Simulation summary

crystal, symmetry, case, theory, remark, result, experimental value
FeInRh2, Fm-3m, -, HSE06, -, volume 15.0 Å³ per atom, -
Al2GaN3, P3m1, -3% axial strain along [0001] at fixed cross-section, r2SCAN, -, "energy relative to the unstrained cell 14.42 meV/atom; uniaxial stress, positive in tension -14.22 GPa", -
SrZn4S5, C2/m, -, PBEsol, -, formation energy -0.84 eV per atom, -
SrTiO3, P21/m, -, HSE06, -, calculated band gap 5.78 eV, SrTiO3 (Pm-3m): band gap 3.2 eV (298 K)
CaF6LaNa, P3, -1% (0001) biaxial strain, r2SCAN, -, lowest optical phonon at the zone centre (negative if imaginary) 97.52 cm⁻¹; mean electronic relative permittivity 2.366; long-wavelength refractive index (mean over directions) 1.538; birefringence (extraordinary less ordinary index) 0.025, -
Y3LuB4, Cm, "+1.6% biaxial strain in the (001) plane, other dimensions held", r2SCAN, -, mean distance to the nearest neighbour 2.165 Å; shortest distance from Y to its first shell of neighbours 2.616 Å; longest distance from Y to its first shell of neighbours 2.749 Å, -
Bi4S3Sb2, P-3m1, -, r²SCAN+D3(BJ), without LO-TO splitting, highest zone-center phonon 225 cm⁻¹, -
K2LiSb, F-43m, -, MACE-MPA-0+D3(BJ) (machine-learned potential), -, formation energy -0.44 eV per atom, -
AgSe2Y, P-3m1, -, LDA, -, bulk modulus 77 GPa, -
L12 Ir3Zr, -, with the lattice vectors of ZrPt3, LDA, -, calculated band gap 0.00 eV, -
NiTa, P4/nmm, -, HISS, -, lowest optical phonon at the zone centre (negative if imaginary) 150.8 cm⁻¹, -
paramontroseite O2V, -, shear strain of +1.8% between the [001] and [100] directions, HSE06, -, magnetic moment 0.33 μB per atom, -